DFT results

When monoclinic Zn$_2$Cd$_2$Se$_3$Te in Pm is calculated with DFT (PBEsol), the ΔH$_f$ is -0.51 eV per atom. When Co2InGe2 in P-3m1 is calculated with TM, the ΔH$_f$ is -0.12 eV per atom. When tetragonal Na$_2$K$_2$SSe in P4mm is calculated with DFT (r2SCAN), the ΔH$_f$ is -1.07 eV per atom. We ran DFT (PBEsol) on BiInSb2Te6 in Imm2 and found that its ΔH$_f$ is -0.09 eV per atom.